Computed values

Compound & Space group & Case & Method & Remark & Residual resistivity in the dilute limit (averaged over directions) [μΩ cm per at.%] \\
\hline
TiSi (titanium monosilicide) & Pnma, No. 62 & P on Si's site near Si on Ti's site & RPBE + defect scattering theory & not checked against measurements; only the initial slope, as a whole at.% may add far less & 73.3 \\